bare TiN(100), reaction Ru(tmm)(CO)3 → Ru(tmm)(CO)2* + CO* (Ru(tmm)(CO)3 = tricarbonyl(trimethylenemethane)ruthenium) at a full inhibitor layer of diethyl disulfide (bound by Et2S2 → 2 C2H5S*; 2.8 per nm²), less one molecule per cell,, 1.78 nm² cell by r2SCAN+rVV10 (remark: not checked against measurements; other bonds change too) → E(adsorbed products) − E(separated reactants) 0.71 eV
hydroxylated (1̄11) surface of monoclinic ZrO₂, with 4.5 bridging OH groups per nm², MoCl5 adsorbed on a full inhibitor layer of trimethoxy(propyl)silane (bound by Si(nPr)(OMe)3 + H* → SiC5H13O2* + CH4O; 2.3 per nm²), less one molecule per cell,, 1.33 nm² surface unit cell by HSE06-D3(BJ)//r2SCAN+rVV10 (remark: not checked against measurements) → adsorption energy for molecular (undissociated) adsorption, negative if favourable -1.89 eV